Simulation summary

| Compound | Symmetry | Theory | Remark | Formation energy [eV per atom] |
|---|---|---|---|---|
| Li3AgLu4Se8 | #164 | DFT (PBEsol) | - | -1.52 |
| MgAu5 | #189 | r2SCAN meta-GGA | - | -0.27 |
| Ru3Mo3Ni2 | #99 | HSE06 hybrid DFT | - | 0.13 |
| Sc2Ru6B | #225 | PET-MAD-S 1.6 (machine-learned potential) | - | -0.26 |
| AgPAsN | #24 | r2SCAN meta-GGA | doubtful | 0.03 |
| BaSrTi2O6 | #8 | DFT (PBEsol) | - | -3.21 |
| CuNb2O6 | #136 | r2SCAN meta-GGA | - | -2.37 |
| Pb3Sn2CdTe6 | #12 | r2SCAN meta-GGA | - | -0.40 |